Within binary-encounter-Bethe (BEB) theory on Hartree-Fock orbitals with an ωB97M-V threshold, gaseous WO2H(OiPr) (name: hydrido(isopropoxo)dioxotungsten) (remark: not checked against measurements; Hartree-Fock's electronic state may differ from DFT's) is found to have a k_iz (Maxwellian, T_e = 2 eV) of 1.1e-16 m³/s, a k_iz (Maxwellian, T_e = 3 eV) of 1.4e-15 m³/s, a k_iz (Maxwellian, T_e = 5 eV) of 1.2e-14 m³/s and a k_iz (Maxwellian, T_e = 10 eV) of 8.2e-14 m³/s.
Within HSE06-D3(BJ)//r²SCAN+rVV10, the reaction HfI4* → Hf vacancy + HfI4(g) at a top Hf atom (originally bonded to 6 F) on (100) HfF4 (simulation cell with a 1.52 nm² cross-section parallel to the surface) (remark: not checked against measurements) is found to have an E_des(etch product) of 1.91 eV.
Re4 cluster adsorbed on graphene (unreacted with the surface) was studied in rev-vdW-DF2 (remark: the same calculation in r2SCAN+rVV10 missed its lab check), where its energy of the heaped or upright form less the flat-lying form equals -0.42 eV.
The point defect Ti_Hf in hafnon (HfSiO4) (charge-state-specific ground-state geometry) was studied in DD-r²SCAN (remark: not checked against measurements), where its lowest principal value of the force dipole tensor at defect charge q = 0 (positive when it dilates the crystal) equals -11.1 eV, its second-largest principal component of the elastic dipole tensor for charge state 0 (positive if the defect expands the lattice) equals -11.1 eV and its maximum eigenvalue of the elastic dipole tensor P_ij for q = 0 (positive = expansive) equals -9.3 eV.
The reaction Si-N + NH3 → Si-NH2 + H-N of one molecule with one Si-N bond in amorphous Si52N56H16 (a model of Si-rich SiN:H at 13 at.% H concentration) (at one 1.78 Å bond picked as typical, with the attacked Si bonded to 3 N and 1 Si, and the leaving N to 3 Si at angles of 116° and 122° to the bond) was studied in rev-vdW-DF2 on r²SCAN+rVV10 geometries (remark: barely checked against measurements; the glass is a bond-switching model; probably about 0.2 eV too low, to judge by coupled cluster on molecules; the attacked bond doesn't fully break), where its saddle-point energy (isolated molecule + pristine glass taken as zero) equals 2.01 eV and its activation energy E_a from the lowest-energy pre-reaction state at the bond equals 2.57 eV.
Within harmonic transition-state theory on optB88-vdW//rev-vdW-DF2, the surface reaction CH2CO(ads) + O(ads) → CHCO(ads) + OH(ads) on W(110) (remark: the same calculation in rev-vdW-DF2 missed its lab check on barriers) is found to have a log10 of the forward rate constant in s⁻¹ at 200 °C, per site at unit coverages of -2.9, a log10 of the forward rate constant in s⁻¹ at 300 °C, per site at unit coverages of 0.0, a log10 of the forward rate constant in s⁻¹ at 400 °C, per site at unit coverages of 2.0 and a common logarithm of the rate constant of the back reaction in s⁻¹ per site, at 300 °C and unit coverages of 5.5.
vacant O site near the boundary between non-crystalline SiO2 and non-crystalline InGaZnO4 (a-SiO2 side, 0.1 Å from interface 2, local coordination 2 In + 1 Si) was studied in TASK (remark: one site in one model; a metastable level in HSE06; a nearby site is lower; a lower state of another sort isn't counted; the same calculation in HSE06 missed its lab check), where its thermodynamic transition level ε(+2/+1) relative to the valence band maximum of amorphous InGaZnO4 equals 1.83 eV.
atomic N on the Si-terminated TaSi2(10-12) surface (1.0 N atoms/nm², most stable site) was studied in rev-vdW-DF2 (remark: this method missed its lab check on pure metals), where its energy change on dissociating gaseous NH3 into one N adatom and 3/2 H2(g) (negative if energy is released) equals -0.56 eV.
Within r2SCAN, Cl on O's site in amorphous In-Zn oxide (In:Zn = 2:1) (at an O site originally bonded to In at 2.05 Å, In at 2.10 Å, In at 2.20 Å, In at 2.34 Å, Fermi level at the conduction band minimum, against ½Cl2 and ½O2) (remark: a learned potential made the glass; not checked against measurements; one site in one model; in a larger cell the conduction band may take its electrons; includes a lasting rearrangement of the glass) is found to have a ΔE_f (charge -1) of 4.10 eV.
Within rev-vdW-DF2 on r²SCAN+rVV10 geometries, one HF molecule in organosilicate glass (SiCOH) with one methyl group to three Si (modelled as Si30C10O55H30) (at one cell's bottleneck, centred 2.55 Å from the nearest atom of the undisturbed glass, closest contact H to O 2.01 Å) (remark: not checked against measurements; the glass is a bond-switching model; a lower path may be missing) is found to have an E_a for permeation (highest transition state on the easiest route through the glass vs. the free gas) of -0.12 eV and a migration energy E_m (deepest site to the peak of the lowest-barrier path across the glass) of 0.41 eV.
Within HSE06//r²SCAN+rVV10, the removal of one surface atom as SiH3(g) on Si(110), with one H on each top Si atom, after adsorbing 4.8 H per nm² (1.25 nm² cell) (remark: not checked against measurements; a rebuilt layer, which a real surface needn't reach; an upper bound) is found to have a lowest-energy removal cost among the sites examined, any ligands taken off the surface of 2.63 eV.
Within RPBE//rev-vdW-DF2, Mo(111) slab with a CH2CHCH2 adsorbate layer (1.2 nm² of surface per periodic cell) is found to have an E_form per adsorbate (mean, 0.8 nm⁻², reference states CH4(g), H2(g)) of 2.69 eV, an E_form per adsorbate (mean, 1.7 nm⁻², reference states CH4(g), H2(g)) of 2.79 eV, an E_form per adsorbate (mean, 2.5 nm⁻², reference states CH4(g), H2(g)) of 2.80 eV, an E_form per adsorbate (mean, 3.3 nm⁻², reference states CH4(g), H2(g)) of 2.87 eV, an E_form per adsorbate (mean, 4.2 nm⁻², reference states CH4(g), H2(g)) of 3.02 eV and an E_form per adsorbate (mean, 5.0 nm⁻², reference states CH4(g), H2(g)) of 3.34 eV.
N on C's site next to interstitial O in 4H-SiC (P63mc) (4H polytype, charge -1, on the C site with 4 Si at 1.89 Å, atom: O with 3 Si at 1.69 to 1.77 Å, part of the defect) was studied in PBEsol ΔSCF on r²SCAN geometries (remark: such values missed their lab check), where its O 1s XPS chemical shift vs. O on the C site (q = +2) equals -4.13 eV.
Ir (Fm-3m) (in compression along [111], other stresses relaxed) was studied in PBEsol (remark: not checked against measurements; in r2SCAN an instability sets in before the peak), where its ideal compressive strength (first maximum of the true stress) equals 107.5 GPa and its engineering compressive strain at the ideal compressive strength equals 14.6 %.
The reaction MoO2Cl2 → MoO2Cl* + Cl* (dissociative adsorption) on (2×2)-O/Ru(0001) with 1/4 ML of O at hcp sites (cell cross-section 1.01 nm² parallel to the surface) was studied in transition-state theory on r²SCAN+rVV10 (remark: this method missed its lab check on barriers; a barrierless path may exist; the path was followed in a higher electronic state), where its common logarithm of the rate constant in s⁻¹ for the adsorbed reactant to cross the barrier at 100 °C equals 7.8, its common logarithm of the rate constant in s⁻¹ for the adsorbed reactant to cross the barrier at 200 °C equals 8.9, its common logarithm of the rate constant in s⁻¹ for the adsorbed reactant to cross the barrier at 300 °C equals 9.6 and its common logarithm of the rate constant in s⁻¹ for the adsorbed reactant to cross the barrier at 400 °C equals 10.1.
Within rev-vdW-DF2//r²SCAN+rVV10, SiH3(NiPr2) adsorbed on Si-CH3-terminated a-SiO2 (4.1 Si-CH3 nm⁻²) (adsorbed as the whole molecule, 0.69 per square nanometre) (remark: not checked against measurements; one small patch, and a learned potential made the glass) is found to have an electronic adsorption energy ΔE_ads, exothermic negative of -0.54 eV.
A Si atom (bonded to 1 H at 1.70 Å and 4 Si at 2.34 to 2.51 Å; bonded to the added H; 9.1 Å into the Si from the interface) at interstitial H (charge -1; 8.1 Å into the Si from the interface) in a stack of Si3N4/Si(001) stack was studied in r²SCAN ΔSCF on HSE06 geometries (remark: atoms' shifts narrowly missed their lab check; one small model of the interface; the frozen core made Si's shifts 12% too large in test molecules), where its Si 2p core-level shift relative to the mean binding energy inside defect-free Si equals -0.45 eV.
The 11 O atoms (those within 4 Å of the defect) at an O vacancy (charge 0; the missing O was bonded to 4 Zn; nearest metals Zn at 1.5 Å, Zn at 1.5 Å, Zn at 1.8 Å, Ga at 2.9 Å and Zn at 3.0 Å) in amorphous Ga-Zn-O with Ga:Zn = 1:2 was studied in r2SCAN (remark: not checked against measurements; a learned potential made the glass), where its initial-state contribution to the mean oxygen 1s binding-energy shift from the same atoms in the absence of the defect equals -0.10 eV.
An In atom (neighbours O at 2.08, 2.15, 2.18, 2.27 and 2.34 Å; H at 1.88 Å; nearest metal Ga at 2.97 Å; 1.88 Å from the defect) at interstitial H (charge -1; as H on metal; nearest metals In at 1.9 Å, In at 2.1 Å, In at 2.8 Å, In at 2.8 Å and Zn at 2.9 Å) in amorphous InGaZnO4 of low density (4.75 g/cm³) was studied in LAK on r²SCAN geometries (remark: such values missed their lab check, which had only other elements; a learned potential made the glass; the structure isn't a minimum in HSE06; usually not the lowest form at this charge), where its ¹¹⁵In NMR quadrupolar coupling parameter C_Q equals -115 MHz and its asymmetry parameter of the nuclear quadrupole interaction equals 0.68.
gaseous AlH2Ph was studied in PBE0-D3(BJ), where its r(Al-H) between the central atom and the ligand equals 1.587 Å, its r(Al-C) between the central atom and the ligand equals 1.939 Å, its intrinsic atomic orbital (IAO) charge of the central Al atom equals 0.80 e and its QTAIM charge on the central Al equals 2.25 e.
SiCl adsorbed on Ni/Si-terminated NiSi(111) was studied in rev-vdW-DF2 (remark: this method missed its lab check), where its reaction energy to form it from the gases SiH4, HCl and H2 equals -1.88 eV.
the gas-phase dissociative ionization e⁻ + ScCl2(OiPr) → ScCl(OiPr)⁺ + Cl + 2 e⁻ was studied in B2GP-PLYP-D3(BJ)//ωB97X-D3(BJ) (remark: not checked against measurements), where its 0 K thermochemical threshold energy equals 11.50 eV.
an isolated pair of neutral Be and Mg atoms (lowest electronic state found, spin-unrestricted) was studied in scalar-relativistic r²SCAN, where its total spin squared ⟨S²⟩ at an interatomic distance of 0.6 Å equals 2.01, its total spin squared ⟨S²⟩ at an interatomic distance of 0.7 Å equals 2.06, its total spin squared ⟨S²⟩ at an interatomic distance of 0.8 Å equals 2.12, its total spin squared ⟨S²⟩ at an interatomic distance of 0.9 Å equals 2.17, its total spin squared ⟨S²⟩ at an interatomic distance of 1 Å equals 2.20 and its total spin squared ⟨S²⟩ at an interatomic distance of 1.1 Å equals 2.20.
Within rev-vdW-DF2 with spin-orbit coupling, few-layer MoSe2 (8 layers, stacked AbA/BcB/CaC/AbA/BcB/CaC/AbA/BcB) (atomic planes listed from the bottom, A/B/C for anions and a/b/c for cations) (remark: not checked against measurements) is found to have a change in average atomic-site electrostatic potential from layer 1 to layer 2 (numbered from the bottom up) of -44.0 mV, a change in average atomic-site electrostatic potential from layer 2 to layer 3 (numbered from the bottom up) of -55.1 mV, a change in average atomic-site electrostatic potential from layer 3 to layer 4 (numbered from the bottom up) of -55.0 mV, a change in average atomic-site electrostatic potential from layer 4 to layer 5 (numbered from the bottom up) of -54.9 mV, a change in average atomic-site electrostatic potential from layer 5 to layer 6 (numbered from the bottom up) of -54.9 mV and a change in average atomic-site electrostatic potential from layer 6 to layer 7 (numbered from the bottom up) of -55.2 mV.
Within DD-r²SCAN, W_Hf–F_O in ordered Hf0.5Zr0.5O2 (Pc, no. 7) (ordered alloy, ground-state structure in each charge state) (remark: the supercell may bias an open shell's anisotropy; not checked against measurements) is found to have a slope of the defect formation energy versus biaxial strain in the (001) plane (tensile positive) for charge state 0 of -37 meV/% and a strain derivative of the defect formation energy under uniaxial tension along [100], charge state 0 of -24 meV/%.
a regular Si-N bond near the interface of Si3N4 on the polar faces of GaN (1.1 Å into the amorphous Si3N4 from interface 2, the N face, (000-1), of GaN against Si3N4, total charge 0, reaction: Si-N + H2 → Si-H + H-N) was studied in HSE06 (remark: one path at one site in one model; the bonds that change differ from those named; not checked against measurements), where its initial-state energy relative to the isolated neutral site and gas-phase H2 equals 0.21 eV, its transition-state energy relative to the isolated neutral site and gas-phase H2 equals 2.55 eV and its final-state energy relative to the isolated neutral site and gas-phase H2 equals 0.20 eV.
InGaZnO4 (R3m) with Nb on 6.25% of the Zn sites (7.7×10²⁰ cm⁻³) (crystal with Ga and Zn in separate layers, periodic array of neutral dopants, at the undoped r2SCAN lattice, no spin-orbit coupling) was studied in TASK on r²SCAN geometries (remark: not checked against measurements; dopant states pin the Fermi level, so the carrier count is an estimate), where its E_V(doped) − E_V(undoped) with the host cores aligned equals -0.086 eV, its retained spectral weight at the valence band maximum (VBM) equals 82 %, its projection of the VBM state onto Nb equals 0.2 %, its valence band edge spin splitting (minority minus majority) equals 0.003 eV, its E_C(doped) − E_C(undoped) with the host cores aligned equals -0.039 eV and its fraction of spectral weight preserved at the conduction band edge equals 99 %.
Ni(dmap)2 adsorbed on Al/Ni-terminated NiAl(110) precovered with 12.2 Al per nm² (1.64 nm² cell, dmap: 1-dimethylamino-2-propoxide) was studied in RPBE//rev-vdW-DF2 (remark: the same calculation in rev-vdW-DF2 missed its lab check on clean surfaces), where its adsorbate binding energy (negative = attractive) equals -0.39 eV and its change in adsorption energy relative to the clean surface (positive = weaker binding) equals -0.10 eV.
the gas-phase reaction InF3(OH2) → InF3 + H2O was studied in a collision-limit estimate on CCSD(T)//PBE0-D3(BJ) (remark: not checked against measurements), where its upper-limit estimate of log10(k_∞ / s⁻¹) at T = 200 °C equals 5.9, its upper-limit estimate of log10(k_∞ / s⁻¹) at T = 300 °C equals 7.7 and its upper-limit estimate of log10(k_∞ / s⁻¹) at T = 400 °C equals 9.0.
Within a collision-limit estimate on ωB97M-V//PBE0-D3(BJ), the gas-phase reaction [Hf(OMe)4]2 → 2 Hf(OMe)4 (remark: not checked against measurements) is found to have an upper-limit estimate of log10(k_∞ / s⁻¹) at T = 200 °C of 2.2, an upper-limit estimate of log10(k_∞ / s⁻¹) at T = 300 °C of 5.0 and an upper-limit estimate of log10(k_∞ / s⁻¹) at T = 400 °C of 6.9.
an O vacancy near the interface of amorphous Al2O3 on amorphous SiO2 (0.6 Å into the amorphous Al2O3 from interface 1, at a site bonded to 1 Al + 1 Si) was studied in HISS (remark: one site in one model; a metastable level in HSE06; the same calculation in HSE06 missed its lab check), where its thermodynamic transition level ε(+1/0) relative to the valence band maximum of amorphous Al2O3 equals 2.73 eV.
polar orthorhombic HfO2 with both Si substitution (6.25% of cation sites) and uncompensated O-site vacancies (1.56% of O sites) (unstressed, one Hf30Si2O63 special quasi-random structure, single-domain, long axis labelled 1, positive 3 along the polarization relative to the fluorite parent phase) was studied in PBEsol (remark: not checked against measurements), where its elastic stiffness C11 equals 326 GPa, its elastic stiffness C22 equals 376 GPa, its elastic stiffness C33 equals 369 GPa, its elastic stiffness C23 equals 135 GPa, its elastic stiffness C13 equals 102 GPa and its elastic stiffness C12 equals 133 GPa.